Relaxed structures from a DFT study of these cases:
- an O vacancy with added H near the interface of orthorhombic Hf0.5Zr0.5O2(100) on amorphous SiO2
- an O vacancy near the interface of orthorhombic Hf0.5Zr0.5O2(100) on amorphous SiO2

They can include metastable forms and reference structures, such as a clean host or a free molecule. Learned potentials proposed many of the starting structures, and made any amorphous part.

A periodic cell (HHf25O173Si37Zr25, charge +2, net moment 1 μB), relaxed in r2SCAN:
261
Lattice="11.3069 0 0 0.0483 11.343 0 0 0 25.8547" pbc="T T T"
O 11.18 10.28 0.03
O 2.885 6.001 0.122
O 6.713 1.093 0.205
O 4.977 7.648 0.189
O 7.287 8.848 0.228
O 9.297 1.914 0.316
O 0.363 6.781 0.274
O 2.447 10.901 0.342
O 4.852 4.103 0.423
Zr 2.431 1.846 0.931
Zr 9.122 4.136 0.948
Hf 1.107 4.976 0.908
Hf 3.566 9.262 0.945
Zr 11.299 8.602 1.158
Zr 4.651 5.851 1.263
Zr 6.831 10.688 1.252
Hf 10.471 0.621 1.424
Hf 5.913 2.791 1.386
Hf 8.241 7.402 1.365
O 8.8 10.756 1.739
O 4.25 1.605 1.783
O 10.931 3.713 1.833
O 6.606 6.197 1.844
O 1.879 8.456 1.838
O 2.045 3.426 2.443
O 5.312 10.109 2.376
O 0.939 1.109 2.46
O 7.703 3.338 2.453
O 9.911 7.944 2.533
O 3.219 5.609 2.648
O 8.909 5.628 2.582
O 4.183 7.93 2.612
O 11.051 10.243 2.676
O 6.486 1.04 2.773
O 0.715 6.169 2.926
O 7.488 8.697 2.942
O 5.302 4.046 3.029
O 9.803 1.629 3.118
O 3.007 10.761 3.054
Zr 4.586 0.525 3.6
Zr 0.276 2.876 3.598
Zr 7.074 5.136 3.638
Zr 2.437 7.362 3.573
Zr 9.274 9.723 3.684
Hf 5.654 8.617 3.918
Hf 7.963 1.834 4.015
Hf 3.441 4.11 4.007
Hf 10.323 6.33 3.991
Hf 1.256 10.913 3.969
O 3.521 2.024 4.48
O 10.348 4.272 4.511
O 5.832 6.559 4.466
O 1.257 8.818 4.49
O 8.108 11.117 4.524
O 9.593 8.122 5.044
O 5.09 10.361 5.013
O 0.529 1.316 5.054
O 7.311 3.585 5.071
O 2.773 5.853 5.121
O 1.689 3.598 5.232
O 8.48 5.863 5.225
O 3.951 8.119 5.232
O 10.725 10.414 5.271
O 6.222 1.319 5.388
O 4.699 4.288 5.741
O 0.189 6.551 5.727
O 6.98 8.833 5.666
O 2.485 11.121 5.728
O 9.195 2.048 5.764
Zr 4.601 6.383 6.25
Zr 0.09 8.667 6.246
Zr 2.328 1.846 6.265
Zr 9.135 4.112 6.27
Zr 6.89 10.894 6.271
Hf 10.401 0.664 6.596
Hf 1.392 5.182 6.637
Hf 8.16 7.467 6.568
Hf 3.672 9.712 6.562
Hf 5.893 2.91 6.662
O 6.462 6.286 7.124
O 1.953 8.58 7.112
O 4.142 1.802 7.212
O 10.982 4.003 7.162
O 8.708 10.885 7.171
O 9.916 8.009 7.648
O 5.402 10.287 7.64
O 0.855 1.187 7.659
O 7.663 3.469 7.717
O 3.167 5.713 7.713
O 4.318 8.015 7.841
O 11.073 10.279 7.848
O 2.037 3.443 7.931
O 8.835 5.743 7.859
O 6.488 1.238 8.067
O 7.541 8.624 8.334
O 9.797 1.77 8.43
O 0.775 6.323 8.364
O 3.057 10.848 8.373
O 5.293 4.045 8.453
Zr 2.49 7.532 8.84
Zr 4.685 0.668 8.946
Zr 0.195 2.938 8.912
Zr 7.013 5.28 8.874
Zr 9.262 9.783 8.881
Hf 10.247 6.495 9.198
Hf 5.719 8.775 9.223
Hf 1.222 10.939 9.185
Hf 7.985 1.915 9.333
Hf 3.476 4.119 9.284
O 1.181 8.872 9.65
O 5.78 6.697 9.746
O 10.366 4.442 9.796
O 8.17 11.232 9.88
O 3.604 2.076 10.027
O 0.632 1.325 10.248
O 7.396 3.734 10.349
O 2.766 5.878 10.284
O 9.629 8.19 10.262
O 5.207 10.511 10.251
O 8.409 6.03 10.448
O 3.86 8.322 10.441
O 10.702 10.51 10.446
O 1.604 3.644 10.529
O 6.324 1.493 10.849
O 6.994 8.914 11.033
O 9.298 2.265 11.1
O 0.111 6.56 11.125
O 2.402 11.045 11.083
O 4.681 4.357 11.151
Zr 9.157 4.327 11.447
Zr 4.5 6.553 11.359
Zr 0.101 8.733 11.45
Zr 2.206 1.778 11.56
Zr 6.874 10.893 11.62
Hf 10.2 0.588 11.823
Hf 1.416 5.215 11.787
Hf 6.072 3.183 11.931
Hf 8.189 7.54 11.95
O 1.849 8.462 12.213
Hf 3.393 9.633 12.18
O 6.249 6.289 12.417
O 8.464 0.008 12.576
O 10.945 4.173 12.594
O 0.435 1.768 12.787
O 2.601 3.422 12.916
O 2.875 6.151 12.925
O 9.816 8.348 12.874
O 8.87 5.816 12.998
O 11.03 10.452 13.048
O 5.267 10.788 13.06
O 7.698 3.7 13.184
O 5.207 2.089 13.322
O 3.041 0.729 13.401
Si 11.294 3.045 13.728
O 7.254 8.127 13.714
H 2.51 0.064 13.912
Si 4.651 0.71 13.926
Si 6.252 6.92 13.961
Si 10.339 9.367 14.059
Si 8.14 4.955 14.192
O 2.816 9.71 14.189
Si 2.552 3.648 14.549
Si 3.329 6.417 14.496
O 4.757 7.173 14.483
O 10.247 2.311 14.703
O 0.96 3.918 14.685
O 0.31 8.666 14.736
O 6.849 5.689 14.837
O 3.402 4.914 15.074
Si 1.855 8.875 15.197
O 9.206 9.662 15.159
O 9.165 4.832 15.424
O 2.358 7.338 15.353
O 4.724 0.699 15.543
O 2.845 2.393 15.494
O 0.164 0.248 15.916
Si 10.676 1.642 16.145
Si 4.067 1.92 16.441
O 9.515 7.348 16.355
O 5.043 3.206 16.559
Si 9.2 8.927 16.632
O 1.749 9.613 16.64
Si 9.522 5.776 16.733
O 9.287 1.316 16.872
O 0.275 2.646 17.045
Si 0.491 10.51 17.127
O 10.914 5.166 17.267
O 7.46 3.106 17.394
O 7.775 9.108 17.412
O 10.456 9.616 17.405
Si 5.993 3.626 17.8
O 3.578 1.492 17.921
O 8.533 5.556 17.96
Si 8.592 2.179 18.05
Si 11.085 3.78 18.106
O 6.024 5.203 18.181
O 0.793 0.027 18.45
O 9.721 3.133 18.73
Si 7.078 8.877 18.894
O 7.91 1.107 19.024
Si 7.33 5.805 18.98
O 5.499 2.779 19.078
O 5.461 8.975 19.151
O 0.787 4.137 19.307
O 7.389 7.363 19.324
Si 4.213 1.858 19.391
O 1.229 6.803 19.616
O 7.766 9.936 19.89
Si 0.322 10.919 19.924
O 0.623 9.347 19.962
O 10.062 11.185 19.975
Si 8.44 0.013 20.087
O 4.683 0.505 20.109
Si 1.185 5.333 20.316
O 7.499 4.995 20.363
O 3.093 8.576 20.366
O 3.277 2.631 20.474
Si 1.535 8.147 20.487
Si 4.691 8.704 20.579
O 2.667 5.101 20.896
O 0.963 0.4 21.114
O 5.102 4.339 21.227
O 5.249 7.376 21.328
O 8.117 0.623 21.52
Si 3.585 3.913 21.453
O 0.202 5.419 21.614
Si 4.675 0.105 21.687
Si 6.632 4.545 21.654
O 5.035 9.874 21.654
O 1.016 7.88 22.005
O 7.262 3.148 22.152
O 3.252 0.36 22.355
Si 1.684 0.625 22.529
O 5.746 0.993 22.514
Si 7.254 1.57 22.46
O 6.579 5.698 22.805
Si 0.454 6.551 22.76
Si 5.534 6.945 22.864
O 1.411 2.112 23.121
O 3.373 3.7 23.051
O 4.151 6.613 23.633
O 10.415 6.712 23.64
O 6.231 8.157 23.718
O 1.203 10.915 23.658
O 1.639 6.183 23.791
O 8.055 1.413 23.856
Si 2.505 2.838 24.11
Si 2.857 6.899 24.594
O 3.306 1.725 24.954
O 2.701 8.44 25.087
Si 10.206 6.435 25.233
Si 5.922 8.663 25.2
Si 1.131 11.105 25.241
Si 7.908 1.933 25.333
O 1.865 3.574 25.472
O 10.694 4.789 25.517
O 5.239 10.09 25.575
O 7.418 3.435 25.686
O 0.593 1.229 25.782
O 8.653 5.901 25.802
O 9.702 7.982 25.822

A periodic cell (HHf25O173Si37Zr25, charge +1), relaxed in r2SCAN:
261
Lattice="11.3069 0 0 0.0483 11.343 0 0 0 25.8547" pbc="T T T"
O 11.172 10.256 0.039
O 2.873 5.978 0.106
O 6.724 1.05 0.226
O 4.957 7.625 0.174
O 7.274 8.818 0.211
O 9.297 1.886 0.302
O 0.358 6.765 0.271
O 2.442 10.889 0.339
O 4.838 4.064 0.441
Zr 2.42 1.829 0.939
Zr 9.12 4.107 0.962
Hf 1.099 4.971 0.953
Hf 3.55 9.25 0.971
Zr 11.292 8.578 1.166
Zr 4.64 5.828 1.258
Zr 6.835 10.642 1.277
Hf 10.462 0.603 1.442
Hf 5.905 2.755 1.41
Hf 8.228 7.371 1.366
O 8.803 10.735 1.743
O 4.242 1.559 1.776
O 10.931 3.675 1.841
O 6.597 6.165 1.841
O 1.869 8.423 1.845
O 5.296 10.066 2.378
O 0.942 1.073 2.466
O 7.705 3.294 2.468
O 2.046 3.384 2.462
O 9.904 7.908 2.534
O 3.208 5.565 2.635
O 8.908 5.594 2.573
O 4.175 7.886 2.603
O 11.046 10.215 2.686
O 6.468 1 2.811
O 0.714 6.13 2.91
O 7.479 8.697 2.906
O 5.305 4.003 3.038
O 2.996 10.708 3.034
O 9.8 1.6 3.128
Zr 4.561 0.471 3.604
Zr 0.279 2.838 3.622
Zr 7.081 5.089 3.649
Zr 2.442 7.33 3.587
Zr 9.282 9.683 3.698
Hf 5.65 8.578 3.916
Hf 3.454 4.072 4.018
Hf 10.328 6.292 4
Hf 1.25 10.88 3.986
Hf 7.96 1.795 4.055
O 5.83 6.52 4.445
O 3.55 1.987 4.488
O 10.367 4.244 4.516
O 1.26 8.789 4.484
O 8.133 11.078 4.54
O 9.61 8.085 5.037
O 5.102 10.328 5.019
O 0.541 1.28 5.061
O 7.315 3.547 5.086
O 2.795 5.815 5.111
O 1.709 3.554 5.235
O 8.495 5.817 5.196
O 3.955 8.091 5.219
O 10.734 10.383 5.296
O 6.29 1.264 5.48
O 7.004 8.788 5.603
O 0.221 6.523 5.706
O 2.508 11.09 5.716
O 9.226 2.021 5.769
O 4.707 4.238 5.755
Zr 2.357 1.81 6.29
Zr 9.141 4.075 6.293
Zr 4.62 6.349 6.251
Zr 0.115 8.637 6.272
Zr 6.915 10.805 6.287
Hf 10.412 0.638 6.636
Hf 1.417 5.149 6.636
Hf 8.19 7.423 6.552
Hf 3.689 9.69 6.583
Hf 5.887 2.864 6.726
O 6.486 6.234 7.081
O 1.976 8.566 7.112
O 4.159 1.736 7.242
O 11.002 4.001 7.169
O 8.701 10.904 7.229
O 9.944 7.959 7.626
O 0.875 1.153 7.654
O 7.669 3.439 7.737
O 3.2 5.681 7.707
O 5.428 10.266 7.675
O 8.85 5.705 7.82
O 4.354 7.99 7.799
O 2.069 3.415 7.924
O 11.054 10.241 7.875
O 6.476 1.24 8.225
O 7.554 8.608 8.198
O 0.835 6.284 8.335
O 9.805 1.795 8.444
O 3.086 10.807 8.391
O 5.291 4.014 8.479
Zr 0.245 2.917 8.934
Zr 7.004 5.27 8.867
Zr 2.576 7.489 8.859
Zr 9.228 9.748 8.924
Zr 4.693 0.615 9.047
Hf 10.314 6.43 9.146
Hf 5.747 8.744 9.226
Hf 1.234 10.884 9.206
Hf 3.457 4.119 9.325
Hf 8.022 1.913 9.405
O 1.264 8.806 9.649
O 5.766 6.661 9.668
O 10.361 4.387 9.815
O 8.388 11.318 10.021
O 3.651 2.077 10.072
O 0.597 1.287 10.206
O 9.757 8.14 10.197
O 2.811 5.889 10.303
O 7.373 3.74 10.41
O 8.482 6.001 10.373
O 3.945 8.283 10.428
O 10.768 10.399 10.445
O 5.268 10.461 10.353
O 1.61 3.623 10.533
O 7.321 8.998 10.675
O 6.343 1.413 11.034
O 0.134 6.536 11.039
O 4.712 4.418 11.148
O 2.31 10.971 11.075
O 9.247 2.295 11.202
Zr 9.209 4.33 11.488
Zr 4.487 6.598 11.452
Zr 0.26 8.685 11.466
Zr 2.176 1.74 11.583
Hf 10.171 0.52 11.747
Hf 8.402 7.592 11.726
Zr 6.975 10.739 11.777
Hf 6.038 3.19 11.869
Hf 1.399 5.255 11.902
O 6.451 6.679 12.117
O 1.994 8.453 12.294
Hf 3.416 9.814 12.405
O 10.916 4.052 12.628
O 8.514 0.033 12.681
O 0.374 1.631 12.743
O 3.175 5.996 12.948
O 9.962 8.264 12.87
O 3.388 0.788 13.005
O 2.527 3.381 12.958
O 8.813 5.907 12.974
O 11.058 10.412 13.01
O 4.71 8.145 13.075
O 7.329 8.782 13.197
O 7.206 4.074 13.288
O 5.475 10.806 13.259
Si 6.208 7.668 13.442
O 5.504 2.133 13.701
Si 0.046 2.916 13.738
O 0.882 5.991 13.726
Si 4.664 0.685 13.983
Si 10.412 9.335 14.044
Si 7.75 5.402 14.11
O 2.807 9.94 14.296
Si 2.334 6.192 14.38
H 5.923 2.533 14.479
Si 2.092 3.452 14.564
O 6.628 6.545 14.568
O 10.206 2.338 14.728
O 0.384 8.723 14.808
O 9.24 9.623 15.125
O 2.638 4.833 15.236
Si 1.934 8.974 15.244
O 2.622 7.492 15.275
O 2.641 2.266 15.506
O 8.539 5.058 15.468
O 4.599 0.693 15.602
O 0.122 0.227 15.935
Si 10.622 1.612 16.134
O 9.435 7.381 16.413
Si 3.883 1.905 16.453
O 4.889 3.203 16.508
Si 9.173 8.969 16.628
Si 9.3 5.807 16.701
O 1.763 9.621 16.734
O 9.215 1.284 16.842
O 0.22 2.62 17.043
O 10.697 5.042 16.972
Si 0.472 10.509 17.153
O 7.328 3.05 17.314
O 7.731 9.187 17.393
O 10.424 9.63 17.43
Si 5.883 3.628 17.732
O 3.458 1.513 17.96
Si 8.483 2.154 17.988
Si 10.939 3.799 18.002
O 5.99 5.211 18.075
O 8.541 5.574 18.085
O 0.74 0.046 18.477
O 9.599 3.129 18.658
Si 7.003 8.925 18.858
O 7.799 1.102 18.982
O 5.377 2.851 19.045
Si 7.234 5.822 18.965
O 5.387 9.059 19.134
O 0.602 4.285 19.188
O 7.246 7.391 19.256
Si 4.125 1.898 19.402
O 1.149 6.882 19.601
O 7.716 9.938 19.889
Si 0.232 10.969 19.943
O 0.518 9.397 20.028
O 9.975 11.259 19.967
Si 8.347 0.04 20.07
O 4.665 0.578 20.131
Si 1.069 5.397 20.259
O 7.351 5.024 20.353
O 3.021 8.642 20.357
O 3.173 2.646 20.484
Si 1.466 8.203 20.502
Si 4.623 8.763 20.562
O 2.548 5.103 20.824
O 0.857 0.453 21.139
O 4.979 4.37 21.234
O 5.18 7.428 21.303
Si 3.46 3.942 21.448
O 7.993 0.66 21.491
O 0.12 5.462 21.583
O 4.972 9.918 21.649
Si 4.612 0.148 21.702
Si 6.511 4.567 21.654
O 0.982 7.894 22.021
O 7.152 3.176 22.149
O 3.171 0.394 22.326
Si 1.606 0.647 22.545
Si 7.169 1.6 22.474
O 5.665 1.016 22.571
O 6.493 5.731 22.789
Si 0.411 6.558 22.76
Si 5.463 6.991 22.842
O 3.249 3.741 23.044
O 1.329 2.123 23.153
O 4.085 6.647 23.601
O 10.378 6.696 23.648
O 6.176 8.189 23.697
O 1.167 10.91 23.663
O 8.013 1.442 23.842
O 1.599 6.176 23.78
Si 2.44 2.846 24.128
Si 2.81 6.899 24.598
O 3.27 1.728 24.933
O 2.659 8.434 25.102
Si 10.193 6.41 25.246
Si 5.896 8.655 25.201
Si 7.896 1.909 25.344
Si 1.117 11.086 25.252
O 1.836 3.564 25.505
O 10.687 4.773 25.538
O 5.219 10.078 25.594
O 7.402 3.406 25.71
O 0.582 1.209 25.794
O 8.639 5.871 25.8
O 9.69 7.957 25.831

A periodic cell (HHf25O173Si37Zr25, charge +1), relaxed in r2SCAN:
261
Lattice="11.3069 0 0 0.0483 11.343 0 0 0 25.8547" pbc="T T T"
O 11.184 10.256 0.038
O 2.875 5.983 0.108
O 6.733 1.056 0.205
O 4.96 7.632 0.179
O 7.279 8.819 0.215
O 9.306 1.888 0.304
O 0.364 6.764 0.269
O 2.452 10.894 0.342
O 4.845 4.07 0.436
Zr 2.431 1.83 0.934
Hf 1.104 4.97 0.948
Zr 9.129 4.109 0.962
Hf 3.561 9.257 0.98
Zr 11.303 8.578 1.164
Zr 4.647 5.833 1.255
Zr 6.844 10.653 1.266
Hf 10.473 0.601 1.437
Hf 5.915 2.759 1.399
Hf 8.237 7.373 1.367
O 8.811 10.732 1.739
O 4.254 1.561 1.77
O 10.941 3.676 1.84
O 6.605 6.164 1.839
O 1.879 8.424 1.848
O 5.314 10.067 2.376
O 0.954 1.072 2.46
O 7.714 3.297 2.459
O 2.054 3.387 2.463
O 9.918 7.908 2.532
O 3.225 5.565 2.64
O 8.917 5.595 2.575
O 4.186 7.889 2.606
O 11.055 10.215 2.683
O 6.485 1.002 2.788
O 0.725 6.128 2.91
O 7.493 8.685 2.916
O 5.314 3.996 3.039
O 3.013 10.707 3.03
O 9.812 1.602 3.122
Zr 4.583 0.478 3.6
Zr 0.291 2.836 3.619
Zr 7.088 5.091 3.646
Zr 2.454 7.326 3.587
Zr 9.289 9.683 3.697
Hf 5.665 8.579 3.918
Hf 7.971 1.798 4.038
Hf 3.461 4.067 4.018
Hf 10.339 6.289 3.999
Hf 1.264 10.877 3.977
O 5.842 6.521 4.448
O 3.548 1.981 4.479
O 10.38 4.239 4.518
O 1.271 8.785 4.484
O 8.136 11.083 4.532
O 9.618 8.079 5.032
O 5.108 10.327 5.013
O 0.548 1.275 5.051
O 7.327 3.546 5.074
O 2.799 5.81 5.116
O 8.506 5.812 5.198
O 3.962 8.086 5.216
O 1.722 3.547 5.253
O 10.742 10.378 5.286
O 6.267 1.275 5.431
O 7.012 8.795 5.613
O 0.232 6.515 5.71
O 2.514 11.084 5.712
O 9.227 2.015 5.763
O 4.715 4.237 5.753
Zr 2.362 1.797 6.292
Zr 9.152 4.07 6.29
Zr 4.621 6.345 6.251
Zr 0.123 8.63 6.262
Zr 6.915 10.836 6.282
Hf 8.187 7.42 6.547
Hf 10.42 0.634 6.622
Hf 1.423 5.141 6.65
Hf 3.697 9.681 6.574
Hf 5.893 2.864 6.704
O 6.487 6.22 7.079
O 1.982 8.567 7.119
O 4.17 1.734 7.232
O 11.011 3.991 7.178
O 8.713 10.885 7.213
O 0.881 1.14 7.636
O 9.948 7.951 7.615
O 7.664 3.432 7.713
O 3.208 5.665 7.718
O 5.438 10.241 7.654
O 8.856 5.692 7.823
O 4.356 7.976 7.792
O 11.063 10.227 7.858
O 2.067 3.407 7.976
O 6.522 1.19 8.137
O 7.564 8.575 8.217
O 0.837 6.279 8.344
O 9.823 1.799 8.434
O 3.108 10.809 8.381
O 5.289 3.971 8.508
Zr 7.008 5.255 8.869
Zr 2.586 7.472 8.86
Zr 9.239 9.743 8.909
Zr 4.739 0.607 9.013
Zr 0.234 2.917 8.957
Hf 10.305 6.441 9.137
Hf 5.747 8.718 9.219
Hf 1.252 10.85 9.166
Hf 8.018 1.911 9.379
Hf 3.463 4.088 9.365
O 1.265 8.786 9.645
O 5.741 6.613 9.678
O 10.41 4.414 9.847
O 8.433 11.312 10.016
O 3.661 2.029 10.088
O 0.636 1.253 10.17
O 9.75 8.152 10.194
O 2.799 5.87 10.32
O 5.293 10.454 10.292
O 7.419 3.733 10.351
O 8.482 6.011 10.375
O 3.954 8.252 10.425
O 10.783 10.404 10.43
O 1.644 3.587 10.635
O 7.297 8.993 10.688
O 6.402 1.405 10.911
O 0.118 6.587 11.037
O 2.303 10.903 11.069
O 9.278 2.299 11.174
O 4.683 4.368 11.251
Zr 2.189 1.604 11.541
Zr 9.165 4.342 11.495
Zr 4.474 6.588 11.468
Zr 0.267 8.723 11.467
Hf 10.135 0.513 11.719
Hf 8.398 7.61 11.729
Zr 6.949 10.749 11.744
Hf 6.083 3.135 11.905
Hf 1.314 5.301 11.871
O 6.442 6.671 12.11
O 1.98 8.424 12.324
Hf 3.389 9.806 12.537
O 10.911 4.057 12.628
O 8.496 0.026 12.666
O 0.399 1.646 12.698
H 3.522 3.775 12.927
O 9.953 8.318 12.85
O 3.141 5.936 12.979
O 8.859 5.961 12.976
O 11.062 10.45 13.022
O 3.223 0.655 13.083
O 2.664 3.343 13.094
O 4.696 8.111 13.119
O 7.399 4.051 13.176
O 7.312 8.761 13.222
O 5.422 10.86 13.176
O 5.251 2.222 13.42
Si 6.207 7.632 13.456
Si 0.031 2.895 13.698
O 0.834 5.979 13.724
Si 4.648 0.805 13.882
Si 10.391 9.37 14.044
Si 7.81 5.379 14.088
Si 2.275 6.168 14.397
O 2.78 9.864 14.403
O 6.636 6.471 14.546
O 10.215 2.311 14.695
Si 2.031 3.413 14.709
O 0.333 8.719 14.826
O 9.211 9.657 15.117
O 2.552 4.824 15.294
O 2.542 7.436 15.335
Si 1.868 8.922 15.321
O 4.643 0.768 15.512
O 8.588 5.045 15.452
O 2.593 2.237 15.623
O 0.103 0.223 15.949
Si 10.605 1.613 16.125
O 9.397 7.404 16.39
Si 3.938 1.9 16.455
O 4.83 3.265 16.558
Si 9.121 8.99 16.614
Si 9.298 5.829 16.695
O 9.196 1.311 16.825
O 1.678 9.57 16.805
O 0.199 2.661 16.997
O 10.709 5.093 16.985
Si 0.414 10.511 17.183
O 7.316 3.086 17.31
O 7.671 9.188 17.366
O 10.347 9.66 17.447
Si 5.871 3.66 17.738
O 3.569 1.431 17.962
Si 8.467 2.184 17.973
Si 10.933 3.825 17.989
O 5.978 5.242 18.093
O 8.528 5.593 18.071
O 0.684 0.075 18.486
O 9.597 3.151 18.638
Si 6.977 8.934 18.848
O 7.81 1.125 18.976
Si 7.232 5.841 18.97
O 5.415 2.867 19.064
O 5.365 9.061 19.145
O 0.602 4.287 19.18
O 7.248 7.409 19.261
Si 4.187 1.881 19.407
O 1.154 6.884 19.602
O 7.7 9.956 19.858
O 0.518 9.404 20.009
Si 0.213 10.975 19.959
O 9.957 11.256 20.021
Si 8.328 0.053 20.066
O 4.748 0.591 20.175
Si 1.072 5.396 20.254
O 7.363 5.039 20.357
O 3.013 8.652 20.379
O 3.2 2.631 20.462
Si 1.457 8.21 20.501
Si 4.615 8.767 20.58
O 2.548 5.087 20.81
O 0.857 0.451 21.147
O 4.981 4.386 21.226
O 5.176 7.428 21.31
Si 3.468 3.93 21.429
O 7.94 0.654 21.484
Si 6.513 4.574 21.649
O 0.127 5.463 21.58
Si 4.634 0.149 21.736
O 4.972 9.915 21.674
O 0.959 7.905 22.016
O 7.137 3.176 22.144
O 3.176 0.402 22.317
Si 1.613 0.648 22.547
Si 7.159 1.605 22.487
O 5.664 1.009 22.643
O 6.495 5.73 22.792
Si 0.41 6.562 22.756
Si 5.467 6.99 22.847
O 3.256 3.731 23.028
O 1.33 2.122 23.156
O 4.091 6.649 23.612
O 10.378 6.692 23.647
O 6.185 8.187 23.701
O 1.182 10.906 23.664
O 8.046 1.461 23.832
O 1.603 6.191 23.774
Si 2.448 2.847 24.121
Si 2.812 6.907 24.601
O 3.279 1.728 24.928
O 2.662 8.44 25.11
Si 10.198 6.411 25.245
Si 5.902 8.657 25.203
Si 7.912 1.916 25.336
Si 1.129 11.086 25.251
O 1.847 3.566 25.499
O 10.695 4.772 25.535
O 5.227 10.082 25.592
O 7.414 3.411 25.704
O 0.591 1.21 25.79
O 8.647 5.872 25.802
O 9.697 7.959 25.83
